Computed values

We ran optPBE-vdW on Ag$_2$HgGeSOTe$_2$ in P1, triclinic ((001)-plane biaxial strain: +0.5%) and found that its calculated VBM–CBM gap is 0.0 eV. We ran HSE on TiPtGa in P6$_3$/mmc, hexagonal and found that its calculated VBM–CBM gap is 0.0 eV. We ran BEEF-vdW on Zn2V3MnO8 in R-3m (+0.75% biaxial strain in the (0001) plane) and found that its calculated VBM–CBM gap is 0.0 eV. We ran HSE on HfB$_{12}$ (hafnium dodecaboride) in Fm-3m, cubic and found that its calculated VBM–CBM gap is 0.0 eV. When C$_2$N$_4$O$_4$Te$_3$ in C2/c, monoclinic (under an applied pressure of 6 GPa) is calculated with HSE06+D3, the calculated VBM–CBM gap is 0.5 eV. In the lab, YN (Fm-3m) shows a band gap of 1.5 eV. When rock-salt YN in Fm-3m is calculated with LDA (remark: doubtful: the gap is so narrow that the bands may be crossed or inverted), the calculated VBM–CBM gap is 0.0 eV. Measurements on unstrained AgGaS2 (I-42d) find a band gap of 2.7 eV. We ran HSE on chalcopyrite silver gallium disulfide (under uniaxial strain of +3% in the [100] direction, other dimensions fixed) and found that its calculated VBM–CBM gap is 2.2 eV. When Pd$_3$Cu$_7$ in C2/m, monoclinic (under uniaxial strain of -1.2% in the [001] direction) is calculated with r²SCAN, the calculated VBM–CBM gap is 0.0 eV.